Calculated properties

alpha-GaN, N–N defect pair (N_{i}–N_{i}), charge +1, spin 1/2, about C1 symmetry, nucleus: N with 1 N at 1.39 Å and 3 Ga at 1.95 to 2.05 Å, 1.39 Å from the atom with the most spin
functional: HSE06
¹⁴N A-tensor eigenvalue of smallest magnitude: 1.99 MHz
¹⁴N HFC principal value Aii (second largest in magnitude): 2.20 MHz
principal ¹⁴N hyperfine coupling constant of largest magnitude: 11.4 MHz
core-polarization correction to the ¹⁴N Fermi-contact hyperfine coupling: -2.25 MHz

C (Fd-3m, No. 227), NV center (NC–VC), charge -1, spin 1, about C3v symmetry, nucleus: N with 3 C at 1.47 Å, part of the defect, 2.74 Å from the atom with the most spin
functional: HSE06
¹⁴N A-tensor eigenvalue of smallest magnitude: -2.52 MHz
¹⁴N HFC principal value Aii (second largest in magnitude): -2.85 MHz
principal ¹⁴N hyperfine coupling constant of largest magnitude: -2.85 MHz
core-polarization correction to the ¹⁴N Fermi-contact hyperfine coupling: -0.05 MHz

beta-Si3N4, Au in an interstitial position (Au_{i}), charge 0, spin 1/2, about C3h symmetry, nucleus: N with 3 Si at 1.75 to 1.77 Å, 2.54 Å from the atom with the most spin, mean of 3 alike
functional: HSE06
¹⁴N A-tensor eigenvalue of smallest magnitude: 7.32 MHz
¹⁴N HFC principal value Aii (second largest in magnitude): 7.41 MHz
principal ¹⁴N hyperfine coupling constant of largest magnitude: 20.8 MHz
core-polarization correction to the ¹⁴N Fermi-contact hyperfine coupling: -4.38 MHz

wurtzite AlN, N-on-Al antisite defect (NAl), charge -1, spin 1/2, about Cs symmetry, nucleus: N with 1 N at 1.45 Å and 3 Al at 1.92 to 2.06 Å, 1.45 Å from the atom with the most spin, mean of 2 alike
functional: HSE06
¹⁴N A-tensor eigenvalue of smallest magnitude: -4.17 MHz
¹⁴N HFC principal value Aii (second largest in magnitude): -5.01 MHz
principal ¹⁴N hyperfine coupling constant of largest magnitude: 13.3 MHz
core-polarization correction to the ¹⁴N Fermi-contact hyperfine coupling: -4.92 MHz

sinoite (Si2N2O), Ge dopant on a Si site (GeSi), charge -1, spin 1/2, about C1 symmetry, nucleus: N with 2 Si at 1.69 to 1.70 Å and 1 Ge at 1.89 Å, 1.89 Å from the atom with the most spin
functional: HSE06
remark: this charge is never the stable one
¹⁴N A-tensor eigenvalue of smallest magnitude: 23.1 MHz
¹⁴N HFC principal value Aii (second largest in magnitude): 23.2 MHz
principal ¹⁴N hyperfine coupling constant of largest magnitude: 29.4 MHz
core-polarization correction to the ¹⁴N Fermi-contact hyperfine coupling: -1.46 MHz

hexagonal BN, H in an interstitial position (H_{i}), at the measured lattice, charge 0, spin 1/2, about C3v symmetry, nucleus: N with 3 B at 1.45 Å, 3.26 Å from the atom with the most spin, mean of 3 alike
functional: HSE06
remark: this charge is never the stable one
¹⁴N A-tensor eigenvalue of smallest magnitude: -0.05 MHz
¹⁴N HFC principal value Aii (second largest in magnitude): -0.32 MHz
principal ¹⁴N hyperfine coupling constant of largest magnitude: 1.74 MHz
core-polarization correction to the ¹⁴N Fermi-contact hyperfine coupling: -0.69 MHz

α-quartz SiO2 (P3221, No. 154), B–N defect pair (BSi–NO), charge 0, spin 1, about C1 symmetry, nucleus: N with 1 B at 1.63 Å and 1 Si at 1.78 Å, part of the defect and with the most spin
functional: HSE06
remark: the ground state is unsure; HSE06, which gave the structure, may spread the hole too far
¹⁴N A-tensor eigenvalue of smallest magnitude: -18.9 MHz
¹⁴N HFC principal value Aii (second largest in magnitude): 45.7 MHz
principal ¹⁴N hyperfine coupling constant of largest magnitude: 47.6 MHz
core-polarization correction to the ¹⁴N Fermi-contact hyperfine coupling: -43.2 MHz

wurtzite ZnO (P63mc), F on O's site next to N on O's site, charge +1, spin 1/2, about Cs symmetry, nucleus: N with 4 Zn at 1.91 to 2.04 Å, part of the defect and with the most spin
functional: HSE06
¹⁴N A-tensor eigenvalue of smallest magnitude: -11.9 MHz
¹⁴N HFC principal value Aii (second largest in magnitude): -12.3 MHz
principal ¹⁴N hyperfine coupling constant of largest magnitude: 82.7 MHz
core-polarization correction to the ¹⁴N Fermi-contact hyperfine coupling: -32.5 MHz